DFT results

NiPd2Cu2Co3 in P-4m2 by MACE-MPA-0 (machine-learned potential) => volume 12.4 Å³/atom
Ba3Cu2P4 in C2/m by GGA-PBEsol => volume 22.1 Å³/atom
In2PbO4 in Fd-3m, lattice fixed to that of CaIn2O4 by MACE-MPA-0 (machine-learned potential) => shear modulus (Hill average) 16.12 GPa, Young's modulus (Hill average) 46.40 GPa, elastic constant C11 146.2 GPa, elastic constant C12 116.8 GPa, elastic constant C44 17.15 GPa, Poisson's ratio (Hill average) 0.439
Ti2Hf3S5Se5 in Cm, (010) in-plane biaxial strain of -2% by r²SCAN+D3(BJ) => energy relative to the unstrained cell 5.460 meV/atom, mean in-plane stress, positive in tension -2.006 GPa
Sc5Ir4Pd in P4/mmm by MACE-MPA-0 (machine-learned potential) => elastic constant C44 73.10 GPa, Poisson's ratio (Hill average) 0.326, longitudinal speed of sound in a polycrystal 4.594 km/s, transverse speed of sound in a polycrystal 2.334 km/s, elastic Debye temperature 302.6 K
AlHf5 in P-62m by revTPSS => computed band gap 0.00 eV
moncheite (PtTe2), (0001) in-plane biaxial strain of +2% by revTPSS => density of states within about 0.2 eV of the Fermi level 0.418 states/eV per atom, mean Fermi velocity 5.282 10⁵ m/s, energy relative to the unstrained cell 9.170 meV/atom, mean in-plane stress, positive in tension 2.944 GPa
SnGeSe2 in Pmn21, -0.5% uniaxial strain along [100] by r²SCAN+rVV10 => mean electron effective mass 0.32 m_e
MoTa2SnSe8 in P2/m by r²SCAN+rVV10 => density of states within about 0.4 eV of the Fermi level 0.259 states/eV per atom
Sc5PBi4 in Immm by GGA-PBEsol => volume 24.5 Å³/atom
LaLiTe2 in R-3m by r²SCAN (remark: without LO-TO splitting) => highest zone-center phonon frequency 200 cm-1
Ge6SSe3Te2 in P3m1 by vdW-DF3-opt1 => computed smallest direct gap 0.604 eV